First-principles data

Formula & Space group & Theory & K_0 [GPa] \\
\hline
Tl6Ti2O6S & C2/m & r2SCAN & 18 \\
trigonal SrAlGeO₆B & P3̄, no. 147 & r2SCAN & 127 \\
cubic osmium diselenide (OsSe₂) & Pa3̄, no. 205 & r2SCAN & 172 \\
Sc2Mg3Ga6Al9 & R-3m & r2SCAN & 78 \\
orthorhombic silicon monotelluride (SiTe) & Cmc2₁, no. 36 & r2SCAN+rVV10 & 28 \\
orthorhombic TlBaP & Pnma, no. 62 & r2SCAN & 37 \\
rhombohedral Fe₁₅V₄Ti₄Si₉ & R3m, no. 160 & r2SCAN & 257 \\
tetragonal tantalum oxytrifluoride (TaOF₃) & I4/m, no. 87 & r2SCAN+rVV10 & 48 \\